{"formula": "HfInAgS3", "sg": "Cmcm, #63", "xc": "r2SCAN", "bulk modulus [GPa]": 53}
{"formula": "RbNa2TaSe4", "sg": "I-42m", "xc": "r2SCAN+rVV10 shifted to the HSE06 gap", "refractive index at long wavelengths": 2.14, "electronic permittivity": 4.60, "refractive index at 589 nm": 2.30, "birefringence at long wavelengths": 0.029, "birefringence at 589 nm": 0.028, "Abbe number": 8.1}
{"formula": "D022 vanadium trialuminide", "sg": "I4/mmm, #139", "xc": "r2SCAN", "sunlight absorbed by an opaque piece [%]": 47, "daylight through a 10 nm film [%]": 13, "width of hyperbolic range [eV]": 0.00, "mean interband ε2 from 800 to 2500 nm": 17}
{"formula": "AuVTi2C", "sg": "P4/mmm, #123", "xc": "r2SCAN", "net moment [μB/atom]": 0.00}
{"formula": "umangite (Cu3Se2)", "xc": "r2SCAN", "permittivity at 633 nm (ε1)": 3.2, "permittivity at 633 nm (ε2)": 3.3}
{"formula": "ZnLi2H4", "sg": "Pnma, #62", "xc": "r2SCAN", "electron mass (along b) [m_e]": 0.37, "electron mass (along a) [m_e]": 0.39, "electron mass (along c) [m_e]": 0.70}
{"formula": "RaSi4O9", "sg": "P-6c2, #188", "xc": "r2SCAN shifted to the HSE06 gap", "onset of direct absorption at 1 per μm [eV]": 7.49, "calculated onset above band gap [eV]": 1.43, "onset of direct absorption at 10 per μm [eV]": 8.76, "direct absorption at 589 nm [per μm]": 0.00, "efficiency of an ideal solar cell 0.5 μm thick by direct absorption [%]": 0.0}
{"formula": "Sc2Si", "sg": "Pnma, #62", "xc": "r2SCAN", "site moments (Si) [μB]": -0.04}
{"formula": "Sc4SbPTe2", "sg": "P2/m, #10", "xc": "r2SCAN", "elastic constant (C44) [GPa]": 58.5, "elastic constant (C55) [GPa]": 53.7, "elastic constant (C66) [GPa]": 48.5, "elastic constant (C15) [GPa]": -12.8, "elastic constant (C25) [GPa]": 15.7, "elastic constant (C35) [GPa]": 0.6}
{"formula": "Zn8Cu", "sg": "I4/mmm, #139", "xc": "r2SCAN", "permittivity at 633 nm (ε1)": -37, "permittivity at 633 nm (ε2)": 12}
{"formula": "CdGdKTe3", "sg": "Cmcm, #63", "xc": "r2SCAN+rVV10", "electron mass (along c) [m_e]": 22, "electron mass (along a) [m_e]": 31}
{"formula": "Al2RuZr", "sg": "P4/mmm, #123", "xc": "r2SCAN", "mean Bader charge (Zr) [e]": 0.78, "mean Bader charge (Ru) [e]": -2.82, "mean Bader charge (Al) [e]": 1.02}
{"formula": "GaMnRu2", "sg": "P4/mmm, #123", "case": "99Ru Mössbauer spectrum", "xc": "r2SCAN", "isomer shift against Ru metal (Ru) [mm/s]": -0.37, "quadrupole coupling (Ru) [mm/s]": 0.14, "field gradient Vzz (Ru) [×10²¹ V/m²]": 1.83, "field gradient's asymmetry (Ru)": 0.89}
{"formula": "CsHBr2", "sg": "I4/mcm, #140", "xc": "r2SCAN+rVV10 shifted to the HSE06 gap", "refractive index at long wavelengths": 1.71, "electronic permittivity": 2.91, "refractive index at 589 nm": 1.74, "birefringence at long wavelengths": 0.131, "birefringence at 589 nm": 0.144, "Abbe number": 34}
{"formula": "Ni7HfP2", "sg": "I4/mmm, #139", "xc": "r2SCAN", "permittivity at 633 nm (ε1)": -3.6, "permittivity at 633 nm (ε2)": 26}
{"formula": "Zr2SnSb3", "sg": "P-4m2", "case": "119Sn Mössbauer spectrum", "xc": "r2SCAN", "isomer shift against CaSnO3 or SnO2 (Sn) [mm/s]": 2.00, "quadrupole splitting (Sn) [mm/s]": 2.18, "field gradient Vzz (Sn) [×10²¹ V/m²]": -26.3, "field gradient's asymmetry (Sn)": 0.00}